1. •N≡Ga3 dangling bond with an added H, near the interface of Si3N4 on polar-face GaN, in the GaN, 1.0 Å away from interface 2 with Si3N4, nitrogen face (000-1): HSE06 hybrid DFT (remark: one site in one model; a lower structure may be missing; not checked against measurements) H dissociation energy to an interstitial site 4.9 Å into GaN, EF at EV of GaN (positive if bound) 1.14 eV, dissociation energy to interstitial H 4.9 Å inside the GaN, Fermi level at the middle of the GaN band gap 2.46 eV, ΔEb (positive if bound) with respect to H_i 4.9 Å deep in the GaN, EF = E_CBM(GaN) 2.46 eV